{"formula": "regular Si-O bond near the interface of Al2O3 on Si(001)", "case": "0.0 Å into the Si from interface 1, the upper (001) face of Si against Al2O3, total charge 0, reaction: Si-O + H2 → Si-H + H-O", "xc": "HISS", "remark": "one path at one site in one model; not checked against measurements", "forward barrier height [eV]": 2.53, "activation energy of the reverse reaction [eV]": 0.72, "ΔE = E_final − E_initial [eV]": 1.81}
{"formula": "adlayer of iPr-dad on Ni-terminated δ-Ni2Si(100) (axes b < a < c)", "case": "1.57 nm² cell, iPr-dad: 1,4-diisopropyl-1,4-diazabutadiene", "xc": "RPBE//rev-vdW-DF2", "remark": "not checked against measurements; the surface itself rearranges", "coverage-averaged adsorption energy at 1.9/nm², per adsorbate, negative when stable [eV]": 0.31}
{"formula": "single Ti atom on suspended graphene with a hexavacancy (one C6 ring missing) whose 6 rim atoms are each saturated with one H", "case": "as adsorbed", "xc": "r²SCAN+rVV10", "Bader charge on the Ti atom [e]": 1.04, "μ_Ti (Hirshfeld) [Bohr magnetons]": 2.00, "total magnetization [Bohr magnetons]": 2, "distance of closest approach between Ti and C atoms [Å]": 2.24}
{"formula": "OH-terminated amorphous SiO2 (4.1 OH nm⁻²)", "case": "reaction O-H* + Hf(MeCp)2Me(OMe) → O-Hf(MeCp)2Me* + MeOH (Hf(MeCp)2Me(OMe) = methoxo(methyl)bis(methylcyclopentadienyl)hafnium) at a full inhibitor layer of bis(dimethylamino)dimethylsilane (bound by SiMe2(NMe2)2 + H* → SiC4H12N* + C2H7N; 2.1 per nm²), less one molecule per cell,, 1.45 nm² periodic slab, gas held at 10 Pa", "xc": "transition-state theory on ωB97M-V//r²SCAN+rVV10", "remark": "not checked against measurements; one patch of a glass that a learned potential made; the reference layer relaxed to a lower form; the slab has a lower form; with estimated vibrations", "Arrhenius Ea of the reaction from the adsorbed state at 250 °C [eV]": 0.64, "log10 of the rate constant from the adsorbed state in s⁻¹ at 250 °C": 5.0, "log10(k_rev/s⁻¹) at 250 °C": 10.2, "log10 of the reaction probability at 250 °C": -4.7}